formula; space group; method; remark; formation energy per atom [eV per atom]; measured
dinickel silicide (Ni2Si); P-62m, hexagonal; DFT (r2SCAN); doubtful: it includes the strain energy of another functional's geometry; -0.5; Ni2Si (anti-PbCl2 type, low-temperature form, Pnma): formation enthalpy = -132 kJ/mol, or -0.455 eV/atom (298 K)
zinc-blende cadmium selenide; -; revPBE; doubtful: it includes the strain energy of another functional's geometry; -0.6; CdSe (hexagonal, P63mc): formation enthalpy = -144.8 kJ/mol (298 K)
Zn3Al2S6; R3, rhombohedral; DFT (r2SCAN); -; -1.1; -
Ru2Si; Pnma; DFT (PBEsol); -; -0.4; -
HfZrTiGeO8; P222, orthorhombic; r2SCAN+rVV10; -; -3.3; -
RuIrCu6Al8; Cmmm; revPBE; doubtful: it includes the strain energy of another functional's geometry; -0.4; -
Al2InB3Sb5As; P1, triclinic; DFT (r2SCAN); -; 0.2; -
thallium(I) oxide (Tl2O); R-3m, rhombohedral; PBE+D3; doubtful: it includes the strain energy of another functional's geometry; -0.6; formation enthalpy = -42.8 kcal/mol